Simulation summary

At the r2SCAN+rVV10 level, rhombohedral BiGeSbSe4 in R3m shows a volume of 26.3 Å³/atom.

According to r²SCAN, hexagonal YB3O6 in P63/m has an electronic permittivity of 2.28, a lowest optical vibration at Γ of 34 cm⁻¹ and a highest vibration at Γ, with the longitudinal shift of 1516 cm⁻¹.

At the r²SCAN level, hexagonal Sr3Mg3CuHg2 in P-62m shows a density of 5.24 g/cm³, an energy above competing phases of 32 meV/atom, a cohesive energy of 2.00 eV/atom and a states at Fermi level of 0.76 per eV per atom.

According to r2SCAN+rVV10, Li2TlB2 in R-3m has a net moment of 0.00 μB/atom.

According to Boltzmann equation in PET-OMAD, on a structure that the potential relaxed and DFT didn't, Ti2Ru3Sb2 in R3m (temperature: 300) has a mean lattice thermal conductivity at 300 K by the Boltzmann equation in a learned potential of 9.46 W/(m K), a lattice thermal conductivity in its best direction at 300 K by the Boltzmann equation in a learned potential of 10.22 W/(m K), a lattice thermal conductivity in its worst direction at 300 K by the Boltzmann equation in a learned potential of 7.96 W/(m K), a ratio of the best direction's lattice thermal conductivity to the worst's at 300 K by the Boltzmann equation in a learned potential of 1.28, a mean lattice thermal conductivity with one isotope of each element at 300 K by the Boltzmann equation in a learned potential of 9.83 W/(m K) and a mean width of the phonons, as a share of their frequency, at 300 K by the Boltzmann equation in a learned potential of 0.5 %.

According to r²SCAN, cubic CsSnBr3 has a calculated band gap of 0.64 eV.

At the r²SCAN level, tetragonal LiYS2 in I41/amd shows a calculated band gap of 2.42 eV.

At the r²SCAN level, monoclinic PtSiS in P21/c shows an energy of formation of -0.81 eV/atom.

At the r²SCAN level, Ac4PdTl12 in Im-3m shows a volume of 29.5 Å³/atom.

According to r²SCAN, monoclinic Na7(HPO4)2(PO4) in Pc has a volume of 12.8 Å³/atom.

According to derived from strained cells' stresses (r2SCAN+rVV10), K3Au3P2 in R-3m (temperature: 600, carriers: holes, doping: 19) has a speed of longitudinal sound of 2.7 km/s.

At the r2SCAN+rVV10 level, tetragonal Ti2O3F in P4/mmm shows a net moment of 0.00 μB/atom.

At the HSE06 level, YCuW2O8 in P2/c shows an energy of formation of -2.29 eV/atom.

At the r2SCAN with independent particles and HSE06's gap, at 589 nm level, SrCaTi2O6 in Cmcm shows a birefringence at 589 nm, if that lies below the direct gap of 0.028 and a refractive index at 589 nm, if that lies below the direct gap of 2.32.

At the HSE06 level, monoclinic Na2TaSbO6 in P21/c shows a calculated band gap of 3.77 eV.

According to r2SCAN+D4, monoclinic SbTeI in C2/m has a calculated Kane energy of the transition across the least direct gap of 0.00 eV.

At the r²SCAN level, Rb2ThO3 in C2/m shows an energy of formation of -2.75 eV/atom.

At the r2SCAN, of the electrons alone, at long wavelengths level, orthorhombic As2SO6 in P21212 shows a birefringence of 0.189 and a refractive index of 1.799.

According to r2SCAN+rVV10, monoclinic LuAgTe2 in Cc has a volume of 27.7 Å³/atom.

According to r²SCAN, tetragonal LiCaCu2N2 in P-4m2 has a density of 4.23 g/cm³, an energy above competing phases of 120 meV/atom, a cohesive energy of 3.84 eV/atom and a states at Fermi level of 0.34 per eV per atom.

According to isotropic Eliashberg theory in r2SCAN, orthorhombic Zr3CdAl in Cmmm has a superconducting temperature by isotropic Eliashberg theory of 4.4 K.

According to r²SCAN, tetragonal CaZnF4 in I4/mcm has an energy of formation of -3.37 eV/atom.

According to r²SCAN, orthorhombic ordered Rb0.5Na0.5TaO3 in Pmm2 has an energy above competing phases of 28 meV/atom.

At the r²SCAN level, trigonal ScZrMo2C4 in P-3m1 shows a logarithmic mean energy of the phonons that couple in r2SCAN of 34.6 meV, a London penetration depth without defects in r2SCAN of 82 nm, a coherence length without defects in r2SCAN of 16 nm, a spread of the superconducting gap over the Fermi surface in r2SCAN of 14 % and a product of λ and the phonons' mean square energy in r2SCAN of 1737 meV².

According to r2SCAN+rVV10 with independent particles and HSE06's gap, at long wavelengths, rhombohedral CsNa2Cu3As2 in R-3m has a long-wave birefringence by independent particles of 0.415 and a long-wave refractive index by independent particles of 3.06.

According to lattice dynamics at Γ (perturbation theory in HSE06, with r2SCAN's k-mesh correction), orthorhombic LiClO4 in Pnma has a lowest optical vibration at Γ of -132 cm⁻¹ and a highest vibration at Γ, without the longitudinal shift of 1232 cm⁻¹.

According to r²SCAN, monoclinic ordered Na1.5Li0.5TiO3 in C2/m has an energy of formation of -2.72 eV/atom.

According to r2SCAN+rVV10, rhombohedral CaPb2WO6 in R3 has a density of 8.60 g/cm³, an energy above competing phases of 32 meV/atom and a cohesive energy of 5.61 eV/atom.

At the r²SCAN level, trigonal LiLaAu2P2 in P-3m1 shows a density of 8.68 g/cm³, an energy above competing phases of 16 meV/atom, a cohesive energy of 4.08 eV/atom and a states at Fermi level of 0.07 per eV per atom.

According to r²SCAN, triclinic CsAu2F7 in P1 has a volume of 19.2 Å³/atom.

At the r²SCAN level, Ba2NF in I41/amd shows a net moment of 0.00 μB/atom.

At the r²SCAN level, Cs3Sn2Sb2Br in Fmmm shows a net moment of 0.00 μB/atom.